With BEEF-vdW, we obtain for a (110)-oriented surface of tetragonal Ni2PdFe2Mn (space group No. 123) (3.7 Å film) (remark: doubtful) a spin polarisation near the Fermi level of -59.53 %. With PBEsol, we obtain for a neutral Sc vacancy defect (Vac_Sc) (site 2 of 2) in orthorhombic FeSc3C3 (space group No. 63) (28-atom cell) (remark: doubtful: the cells may be in different spin or electronic states, so their differences needn't come from the stated change) a spin polarisation near the Fermi level of 0.43 %, a net spin moment of the cell of 0.576 μB and a largest spin moment on one atom of 0.385 μB. Calculations on Pt substituting for Au (Pt_Au) in tetragonal Au2Ni (space group No. 139) (1 in 18) with PBEsol (remark: doubtful) yield a spin polarisation near the Fermi level of -7.03 % and a net spin moment of the cell of 0.616 μB. With r²SCAN+rVV10, we obtain for a neutral Co-on-Ga antisite (12-fold site) in Zr3Co2Ga4 (space group P-6) (27-atom cell) (remark: doubtful) a spin polarisation near the Fermi level of -8.93 %, a net spin moment of the cell of 2.807 μB and a largest spin moment on one atom of 1.945 μB.